Calculated properties

Q: What does r²SCAN give for LiV6O13 in C2/m?
A: The spin wave stiffness is 251 meV Å² and the exchange stiffness is 2.2 pJ/m.

Task: estimate the r2SCAN+rVV10 result for Mn2IrS6 in P-1.
Answer: field gradient Vzz (Ir) -26.7 ×10²¹ V/m², field gradient's asymmetry (Ir) 0.35, quadrupole coupling size (Ir) 526 MHz and highest NQR line (Ir) 268 MHz